First-principles data

At the HSE06 level, a (001)-cut slab of KI (ca. 10 Å thick, outermost potassium exchanged for cesium) shows an E<sub>vac</sub> − E<sub>VBM</sub> of 5.46 eV.